NbW3S4Se4 (R3m)
functional: PBE+D3(BJ)
E_f: -0.81 eV atom⁻¹

HfZrN2 (C2/m), (010) surface, 8.1 Å film
functional: revPBE
remark: doubtful: it includes the strain energy of another functional's geometry
surface formation energy: 2.65 J/m²

ordered Mg0.2Cd0.6Hg0.2Te(100) slab (Imm2), 9.4 Å film
functional: DFT (LDA)
E_vac − E_CBM: 4.13 eV

ordered Hf0.5Ti0.5N (Pmmn)
functional: r2SCAN+D3(BJ)-ATM
mean atomic volume: 10.5 Å3/atom

Hf6ZrN7 (C2/m)
functional: PET-OMAD-S (machine-learned potential)
bulk modulus B0: 263 GPa

ordered W0.5Mo0.5S0.75Se1.25 (Pm), point defect V_Se^0 (site 2 of 5), 24-atom cell
functional: HSE06@PBE
theoretical maximum bandgap in the neighbourhood of the Fermi energy: 0.730 eV
theoretical electronic gap between occupied and empty levels: 0.730 eV

NiZnInBi(11-20) slab (P3m1), 4.3 Å film
functional: AM05
remark: doubtful
density of electronic states g(E) within roughly 0.2 eV on either side of the Fermi level: 0.837 states/eV per atom

hexagonal InGaO3
functional: MACE-MPA-0+D3(BJ) (machine-learned potential)
E_f: -1.96 eV atom⁻¹